Computed values

PBEsol+DMFT at 600 K with a fixed double counting run on LuCo5Pt4 (I4/mmm, #139), double counting: fixed, kelvin: 600 finished: magnetic ions' share of the states at the poorer edge of the gap by DMFT, taken as 0 if there is no gap or a wide band sets it = 0.0 %, mean lasting moment of the Co atoms by DMFT = 1.3 μB